Calculations on tetragonal Cu7Mn [I4/mmm, No. 139] (in the unit cell of MnPt7) with PBEsol+DMFT yield a calculated band gap of 0.00 eV. With DFT-HSE06, we obtain for triclinic CdCu2Ga2S6Zn [P1, No. 1] (+2.4% biaxial strain in (001), no Poisson relaxation) a calculated band gap of 1.48 eV. With DFT-r2SCAN, we obtain for tetragonal AsTeU [P4/nmm, No. 129] (under biaxial strain of +4.5% in the (001) plane) a calculated band gap of 0.00 eV. Measurements on unstrained AsTeU (UGeTe type, I4/mmm) find a band gap of 0 eV (metallic, no gap). Calculations on tetragonal ordered Hf0.8Zr0.2Co [P4/mmm, No. 123] with MS-B86bl yield a calculated band gap of 0.00 eV. Calculations on rhombohedral Hg2Mg3STe4 [R3m, No. 160] (uniaxial [1-100] strain of +3%, laterally clamped) with DFT-HSE06 yield a calculated band gap of 1.04 eV. With DFT-HSE06, we obtain for rhombohedral Hg2Pb2SnTe5 [R3m, No. 160] a calculated band gap of 0.00 eV. With HSEsol, we obtain for Pd2GaPb3 [Fmm2] a calculated band gap of 0.00 eV. Calculations on tetragonal BCo2 [I4/mcm, No. 140] (spin-restricted) with PBEsol+SOC yield a calculated band gap of 0.00 eV. Experiment gives BCo2 (I4/mcm) a band gap of 0 eV (a metal, no gap).